Sn4Po3Te (#221)
functional: hybrid DFT (HSE06)
calculated E_g: 0.00 eV

HfK2As6O12 (#14)
functional: DFT (r2SCAN)
net magnetic moment μ: 0.00 μB/atom

TlAgHfTe3 (C2/m), no spin
functional: DFT (r2SCAN)
density ρ: 7.94 g cm⁻³
cohesive energy E_c: 3.56 eV/atom
DOS(E_F): 0.041 per eV per atom

In3Cu3Se4Br4 (#81)
functional: r2SCAN+rVV10
net magnetic moment μ: 0.00 μB/atom

SnPbF4 (#13)
functional: r2SCAN+rVV10
remark: without LO-TO splitting
maximum zone-center phonon frequency (no LO-TO splitting): 439 1/cm

LiAuO2H2 (#49)
functional: r2SCAN+D4
ε(0): 6.5

PdSnS (R3)
functional: hybrid DFT (HSE06)
calculated E_g: 0.50 eV

SmOF (#176), temperature: 300
functional: Boltzmann equation in PET-OMat, on a structure that the potential relaxed and DFT didn't
mean lattice thermal conductivity κ_L at 300 K (BTE, machine learning potential): 3.63 W/m·K
κ_L along the highest-κ_L direction (BTE, MLIP, 300 K): 4.54 W/m·K
LTC in the most thermally resistive direction at 300 K from the phonon Boltzmann equation with MLIP force constants: 3.17 W/m·K
κ_L,max/κ_L,min at 300 K (MLIP, BTE): 1.43
direction-averaged LTC in the isotopically pure limit at 300 K (MLP-based phonon BTE): 3.65 W/m·K
average phonon broadening relative to mode frequency at 300 K from the BTE with a machine-learning force field: 3.4 %

PbBr2 (Fm-3m)
functional: r2SCAN, of the electrons alone
birefringence magnitude: 0.000
index of refraction (n): 2.265
observed: PbBr2 (Pnma): refractive index = 2.53 (white light)

TaCuO2F2 (#63)
functional: r2SCAN+rVV10
density ρ: 6.85 g cm⁻³
cohesive energy E_c: 5.90 eV/atom

K2NbO4H (#8)
functional: hybrid DFT (HSE06)
calculated E_g: 3.38 eV

TaSi2 (#139)
functional: DFT (r2SCAN)
E_f: -0.38 eV/atom
observed: TaSi2 (P6222): formation enthalpy = -119.3 kJ/mol (298 K)

Rb2Br3ClF2 (#107)
functional: hybrid DFT (HSE06)
calculated E_g: 3.11 eV

Y2Lu3Ge3 (#38)
functional: DFT (r2SCAN)
spin polarization P of the electric current (P < 0 for minority spin): 0.0 %
min. plasma freq. over all directions: 1.75 eV
intraband plasma frequency maximised over crystal directions: 2.08 eV
resistivity–MFP product: 39.9 10⁻¹⁶ Ω m²
resistivity × electron MFP, best axis: 30.6 10⁻¹⁶ Ω m²
ρλ along the worst axis: 50.1 10⁻¹⁶ Ω m²

HgMnS2 (P-4m2)
functional: r2SCAN+rVV10
cell volume per atom: 23.2 Å^3/atom

PdK2H2 (#139)
functional: hybrid DFT (HSE06)
calculated E_g: 1.51 eV